Simulation summary

zinc-blende Si<sub>0.5</sub>Ge<sub>0.5</sub>, nickel-on-silicon substitution (Ni<sub>Si</sub>), an ordered alloy, charge -2, spin 1, about C3v symmetry, nucleus: Ni with 4 Ge at 2.33 Å, part of the defect and with the most spin by HSE06 (remark: not checked against measurements) → quadrupole coupling eQVzz/h of ⁶¹Ni -38.6 MHz, field-gradient asymmetry η 0.00